* scandium zirconium nitride (ScZrN) (P-6m2), -1.5% biaxial strain in the (11-20) plane: hybrid DFT (HSE06) density of states within about 0.2 eV of the Fermi level 0.218 states/eV per atom, energy relative to the unstrained cell 6.522 meV/atom, mean in-plane stress, positive in tension -4.553 GPa
* Ba$_{4}$Zn$_{2}$SbAsBi$_{2}$ (Cm), on the lattice of Sr4Zn2SbAsBi2: DFT (r2SCAN) lowest optical phonon at the zone centre (negative if imaginary) 32.64 cm⁻¹
* Ga5AlN6 (P31m): PET-OMat-S+D3(BJ) (machine-learned potential) mean lattice thermal conductivity at 300 K 126.7 W/(m K), lattice thermal conductivity across the c axis at 300 K 125.5 W/(m K), lattice thermal conductivity along the c axis at 300 K 129.1 W/(m K), mean lattice thermal conductivity at 300 K with a single isotope of each element 137.0 W/(m K)
* Sc3TiIr4 (P4/mmm): MACE-MPA-0 (machine-learned potential) (remark: doubtful: it relaxed to a cell whose proportions differ from the given one's by over 8%) lowest optical phonon at the zone centre (negative if imaginary) 58.23 cm⁻¹
* YCd2PO6 (R-3): DFT-PBEsol static permittivity 32.3
* Sn$_{4}$SSe$_{7}$ (P3m1): DFT (LDA) theoretical smallest direct gap 0.384 eV
* Ba$_{4}$SbAs$_{3}$O$_{14}$ (C2/m): DFT-PBEsol energy of formation -1.93 eV per atom
* SrCa2As2P (Amm2): TM energy of formation -1.11 eV per atom